monoclinic PbSn2Si [C2, No. 5] by PET-MAD-S 1.6 (machine-learned potential) => shear modulus (Hill average) 22.30 GPa, Young's modulus (Hill average) 57.34 GPa, Poisson's ratio (Hill average) 0.286, longitudinal speed of sound in a polycrystal 3.506 km/s, transverse speed of sound in a polycrystal 1.920 km/s, elastic Debye temperature 199.8 K
orthorhombic PtRuO4 [Cmmm, No. 65], -2.4% biaxial strain in the (001) plane by AM05 => density of states within about 0.2 eV of the Fermi level 0.627 states/eV per atom, energy relative to the unstrained cell 16.23 meV/atom, mean in-plane stress, positive in tension -10.21 GPa
Ca2CdIBr5 [Cm], +1.2% uniaxial strain along [010] by r²SCAN+D3(BJ) => lowest optical phonon at the zone centre (negative if imaginary) 31.90 cm⁻¹
orthorhombic Ni5Si [Cmmm, No. 65] by HSE06 => net magnetic moment 0.56 μB per atom
orthorhombic MgSr2Se3 [Immm, No. 71], on the lattice of Ca2MgSe3 by r²SCAN => theoretical band gap 2.43 eV
tetragonal Ru3V2Zr [P4/mmm, No. 123] by OFR2 => density of states within about 0.2 eV of the Fermi level 0.857 states/eV per atom
triclinic Ga4InAlP4Sb2 [P1, No. 1] by DD-r²SCANH => theoretical band gap 1.45 eV
orthorhombic BiBa4AsO8 [Cmmm, No. 65], +0.75% uniaxial strain along [100] by r²SCAN => energy relative to the unstrained cell 0.377 meV/atom, uniaxial stress, positive in tension 0.960 GPa
orthorhombic Au3SF2 [Immm, No. 71] by HSE06+D3(BJ) => density of states within about 0.2 eV of the Fermi level 0.157 states/eV per atom
rhombohedral HgCd4SSe4 [R3m, No. 160] by GGA-PBEsol (remark: doubtful: the gap is so narrow that the bands may be crossed or inverted) => theoretical band gap 0.04 eV
trigonal Ag2SrSe2 [P-3m1, No. 164] by HSE06 => formation energy -1.03 eV per atom
tetragonal InCu2Sr2Si [P4mm, No. 99] by HSEsol+SOC => volume 23.6 Å³ per atom
cubic TaFePbSrO6 [F-43m, No. 216] by r²SCAN (remark: not the ground state) => largest spin moment on one atom 4.083 μB
Rb2AgRhH6 [P-3m1] by PET-OMAD-S (machine-learned potential) => lowest optical phonon at the zone centre (negative if imaginary) 20.42 cm⁻¹
tetragonal SiS2 [I-42d], +0.5% uniaxial strain along [100] by HSE06 => theoretical band gap 4.23 eV
orthorhombic Zn2HgSeTe2 [Imm2, No. 44] by GGA-PBEsol => elastic Debye temperature 193.4 K